Tl$_4$SnSe$_3$ (space group No. 140)
functional: r2SCAN+rVV10
magnetization M: 0.00 Bohr magnetons per atom

Gd$_2$AuBi$_4$ (space group No. 115)
functional: DFT-r2SCAN
magnetization M: 0.00 Bohr magnetons per atom

stannite CuZn$_2$InSe$_4$
functional: r2SCANh
magnetization M: 0.00 Bohr magnetons per atom

AgAuF$_7$ (space group No. 74)
functional: DFT-PBE
magnetization M: 0.00 Bohr magnetons per atom

CaI2 (space group P-3m1)
functional: vdW-DF-cx
magnetization M: 0.00 Bohr magnetons per atom

AgAuCl$_2$ (space group No. 12)
functional: r2SCAN+rVV10
magnetization M: 0.00 Bohr magnetons per atom

W$_4$P (space group No. 115)
functional: DFT-r2SCAN
magnetization M: 0.00 Bohr magnetons per atom

Ti3MnN (space group Pm-3m)
functional: DFT-PBE
magnetization M: 0.47 Bohr magnetons per atom

CsZr2Se6 (space group Immm)
functional: r2SCAN+rVV10
magnetization M: 0.00 Bohr magnetons per atom

Sc$_2$RhAl$_3$ (space group No. 194)
functional: DFT-r2SCAN
magnetization M: 0.05 Bohr magnetons per atom

SmAgGe (space group No. 186)
functional: DFT-PBE
remark: 4f moments left out
magnetization M: 0.00 Bohr magnetons per atom

Li4CaEuPb2 (space group R-3m)
functional: r2SCAN+rVV10
remark: the magnetic order is undecided
magnetization M: 0.00 Bohr magnetons per atom